We ran vdW-DF-cx on Ta substituting for W (Ta_W) (site 1 of 2) in SnWO5 in Pm (1 in 4) and found that its net spin magnetisation per cell is 0.966 μB and its maximum atom-resolved spin moment is 0.163 μB.
When S substituting for I (S_I) (site 2 of 3) in a sheet of ordered MgI0.75Br1.25 (11.1% S) is calculated with r2SCAN+rVV10, the net spin magnetisation per cell is 1 μB and the maximum atom-resolved spin moment is 0.435 μB.
When the neutral Sr vacancy (V_Sr) in tetragonal strontium molybdate (24-atom cell) is calculated with optB88-vdW+U, the net spin magnetisation per cell is 2 μB and the maximum atom-resolved spin moment is 0.356 μB.
We ran DFT-PBEsol on a neutral P interstitial (P_i) in CuAu-ordered GaP0.5As0.5 (32-atom cell) and found that its net spin magnetisation per cell is 0.926 μB and its maximum atom-resolved spin moment is 0.126 μB.
We ran DFT (r2SCAN) on the neutral Zn vacancy (V_Zn) (site 1 of 4) in ordered ZnSi0.75Ge0.25N2 in P1 (32-atom cell) and found that its net spin magnetisation per cell is 2 μB.
We ran BLYP on Ga substituting for Ni (Ga_Ni) in Na2NiO2 in C2/m (1 in 7) and found that its net spin magnetisation per cell is 1 μB and its maximum atom-resolved spin moment is 0.379 μB.
We ran PBE+D3(BJ) on Pb substituting for Bi (Pb_Bi) (site 1 of 2) in a sheet of Bi2InSbTe6 (1 in 4) (remark: doubtful: the moment doesn't fit the electron count, so bands are partly filled on this k-mesh) and found that its net spin magnetisation per cell is 0.674 μB and its maximum atom-resolved spin moment is 0.052 μB.
When F substituting for O (F_O) (3-fold site) in ZrO2 (zirconium dioxide) in Pca21 (12.5% F) is calculated with DFT-PBEsol (remark: doubtful), the net spin magnetisation per cell is 0.998 μB and the maximum atom-resolved spin moment is 0.184 μB.
We ran DFT-PBEsol on C substituting for N (site 1 of 3) in BaSi6N8 in Imm2 (6.25% C) and found that its net spin magnetisation per cell is 1 μB and its maximum atom-resolved spin moment is 0.330 μB.
We ran DFT-PBE on H substituting for O (H_O) in CaCl2-type titania (under -1.5% of biaxial strain in the (100) plane, 6.25% H) (remark: doubtful) and found that its net spin magnetisation per cell is 0.156 μB and its maximum atom-resolved spin moment is 0.021 μB.
When F substituting for O (F_O) (next to 2 Ge and 1 Zr) in Zr2TiGeO8 in Pmmm (1 in 24) is calculated with DFT (LDA) (remark: doubtful), the net spin magnetisation per cell is 0.000 μB and the maximum atom-resolved spin moment is 0.000 μB.
When S substituting for Cl in CsKHCl in P4mm (1 in 8) is calculated with r2SCAN+D3(BJ) (remark: doubtful), the net spin magnetisation per cell is 0.349 μB and the maximum atom-resolved spin moment is 0.169 μB.
When Bi substituting for Ti (Bi_Ti) in ordered BaZr0.5Ti0.5O3 in Fm-3m (1 in 4) is calculated with DFT-PBEsol (remark: doubtful), the net spin magnetisation per cell is 0.406 μB and the maximum atom-resolved spin moment is 0.097 μB.
We ran DFT-PBE on the neutral Al vacancy (V_Al) in Ga2AlAs3 in P3m1 (54-atom cell) (remark: doubtful) and found that its net spin magnetisation per cell is 0.500 μB and its maximum atom-resolved spin moment is 0.047 μB.
When the neutral H vacancy (V_H) (site 3 of 3) in Ba2H6CoO6 in P21/c (30-atom cell) is calculated with DFT (r2SCAN), the net spin magnetisation per cell is 7 μB and the maximum atom-resolved spin moment is 2.711 μB.
We ran r2SCAN+D3(BJ) on a neutral Ga-on-P antisite (site 1 of 2) in Ga4P3As in Amm2 (32-atom cell) (remark: doubtful: the moment doesn't fit the electron count, so bands are partly filled on this k-mesh) and found that its net spin magnetisation per cell is 0.796 μB and its maximum atom-resolved spin moment is 0.097 μB.
When a neutral Hf-on-Li antisite defect (Hf_Li) in Li2HfF6 (lithium hexafluorohafnate) in P-31m (27-atom cell) is calculated with DFT-PBE, the net spin magnetisation per cell is 0.999 μB.
When Te substituting for Cl (Te_Cl) in a sheet of PbCl2 (lead(II) chloride) (7.14% Te) is calculated with RPBE, the net spin magnetisation per cell is 1 μB and the maximum atom-resolved spin moment is 0.633 μB.
We ran DFT-PBEsol on Ga substituting for Mg (Ga_Mg) in NaMgF3 (sodium magnesium fluoride) in Cmcm (16.7% Ga) and found that its net spin magnetisation per cell is 0.926 μB and its maximum atom-resolved spin moment is 0.351 μB.
When Ta substituting for W (Ta_W) in a sheet of WTe2 (tungsten telluride) (14.3% Ta) is calculated with DFT-PBEsol (remark: doubtful: the moment doesn't fit the electron count, so bands are partly filled on this k-mesh), the net spin magnetisation per cell is 0.555 μB and the maximum atom-resolved spin moment is 0.069 μB.
When Cl substituting for O (site 1 of 2) in CaPbMo2O8 in I-4 (3.12% Cl) is calculated with DFT (r2SCAN), the net spin magnetisation per cell is 1 μB and the maximum atom-resolved spin moment is 0.400 μB.
We ran hybrid DFT (HSE06) on Cr substituting for Pt (Cr_Pt) in SnPtSe4 in P-3m1 (1 in 4) and found that its net spin magnetisation per cell is 2.663 μB and its maximum atom-resolved spin moment is 3.078 μB.
When a neutral Cu interstitial in TiSnS2Se2 in P3m1 (24-atom cell) is calculated with hybrid DFT (HSE06) (remark: doubtful), the net spin magnetisation per cell is 0.500 μB and the maximum atom-resolved spin moment is 0.164 μB.
We ran DFT-PBE on Mn substituting for Cu (Mn_Cu) in chalcopyrite copper gallium selenide in I-42d (under -1.6% of biaxial strain in the (001) plane, 1 in 8) and found that its net spin magnetisation per cell is 4.073 μB and its maximum atom-resolved spin moment is 3.709 μB.